Pt5Al (Cmmm) was studied in GAM, where its density of states within about 0.2 eV of the Fermi level equals 0.933 states/eV per atom.
tetragonal Mg-Ta-Cu compound MgTaCu₂ (P4/mmm, No. 123) was studied in HSE06 hybrid DFT, where its density of states within about 0.2 eV of the Fermi level equals 0.460 states/eV per atom and its mean Fermi velocity equals 6.839 10⁵ m/s.
SnFe3Ge2 (P6/mmm) was studied in rev-vdW-DF2, where its density of states within about 0.2 eV of the Fermi level equals 1.118 states/eV per atom, its spin polarisation near the Fermi level equals -41.10 % and its largest spin moment on one atom equals 1.430 μB.
Within r2SCAN meta-GGA, trigonal Ba-Al-Zn-Ga compound BaAlZn₂Ga₂ (P3̄m1, No. 164) (lattice fixed to that of BaMgZn₂Ga₂) is found to have a density of states within about 0.2 eV of the Fermi level of 0.453 states/eV per atom, a Drude plasma energy (mean over directions) of 5.633 eV, a Drude plasma energy (in the basal plane) of 6.454 eV, a Drude plasma energy (along c) of 3.447 eV, a resistivity times mean free path, ρλ (mean over directions) of 13.60 10⁻¹⁶ Ω m² and a resistivity times mean free path, ρλ (in the basal plane) of 10.77 10⁻¹⁶ Ω m².